* individual Nb atom on the (100) surface of W: transition-state theory on PBEsol with r2SCAN+rVV10's prefactor (remark: the same calculation in r2SCAN+rVV10 missed its lab check on barriers) jump rate per path in the next-easiest direction after the easiest at 25 °C 8e-27 s⁻¹, jump rate per path in the next-easiest direction after the easiest at 100 °C 4.9e-19 s⁻¹, jump rate per path in the next-easiest direction after the easiest at 250 °C 3.7e-10 s⁻¹, jump rate per path in the next-easiest direction after the easiest at 400 °C 3.1e-05 s⁻¹
* a single Pd adatom on bare NiSi(010), in the setting Pnma, whose b is the shortest axis: transition-state theory on rev-vdW-DF2 with r2SCAN+rVV10's prefactor (remark: the same calculation in r2SCAN+rVV10 missed its lab check on barriers; the thin slab distorts; the surface is metastable, as it has a lower form) jump rate per path in the next-easiest direction after the easiest at 25 °C 9.3e-16 s⁻¹, jump rate per path in the next-easiest direction after the easiest at 100 °C 3.4e-10 s⁻¹, jump rate per path in the next-easiest direction after the easiest at 250 °C 0.00076 s⁻¹, jump rate per path in the next-easiest direction after the easiest at 400 °C 2.5 s⁻¹